Au<sub>2</sub>BrI, two-dimensional crystal | HSEsol (remark: doubtful) | CBM depth below vacuum: 5.02 eV
In<sub>2</sub>TeSe, two-dimensional crystal | vdW-DF-cx (remark: doubtful) | CBM depth below vacuum: 4.40 eV
InTe, two-dimensional crystal, cell parameters taken from InSe | DFT (PBEsol) | CBM depth below vacuum: 3.71 eV
SnMoS4, sheet | optPBE-vdW | CBM depth below vacuum: 5.98 eV
CrOCl, sheet | r2SCAN meta-GGA | CBM depth below vacuum: 4.97 eV
WMoO<sub>6</sub>, two-dimensional crystal | LDA+SOC (remark: doubtful) | CBM depth below vacuum: 7.02 eV
BiSbTe<sub>3</sub>, two-dimensional crystal, uniaxial ε = +4% along the shortest lattice translation | HSEsol | CBM depth below vacuum: 4.64 eV
ScAlCl6, sheet, +3% biaxial strain in its plane | r2SCAN meta-GGA | CBM depth below vacuum: 4.27 eV
ScGeBiTe4, sheet, +1.5% biaxial strain in its plane | DFT-LDA (remark: doubtful) | CBM depth below vacuum: 5.20 eV
Sn<sub>3</sub>S<sub>4</sub>Se<sub>2</sub>, two-dimensional crystal, ε<sub>biax</sub> = +1.5% in plane | r2SCAN meta-GGA | CBM depth below vacuum: 5.26 eV
B<sub>2</sub>NSb, two-dimensional crystal, ε<sub>biax</sub> = +2.25% in plane | r2SCAN meta-GGA | CBM depth below vacuum: 4.32 eV
GaB<sub>3</sub>N<sub>2</sub>P<sub>2</sub>, two-dimensional crystal | N12-SX (remark: doubtful) | CBM depth below vacuum: 3.07 eV
Ge2SeTe, sheet | DFT-LDA (remark: doubtful) | CBM depth below vacuum: 3.78 eV
Pb<sub>2</sub>SSe, two-dimensional crystal | WC (remark: doubtful) | CBM depth below vacuum: 3.04 eV
TiSn<sub>3</sub>Se<sub>8</sub>, two-dimensional crystal, ε<sub>yy</sub> = +1.5%, other strain components zero, y in-plane and ⊥ shortest lattice vector | r2SCAN meta-GGA | CBM depth below vacuum: 5.94 eV
As5P, sheet | DFT (PBEsol) (remark: doubtful) | CBM depth below vacuum: 3.85 eV